First-principles data

r2SCAN+SOC run on CuIn2Bi2 in C2/c, neutral In interstitial, 30-atom cell, from the pure elements (remark: doubtful: it includes the strain energy of another functional's geometry) finished: ΔEf = 1.17 eV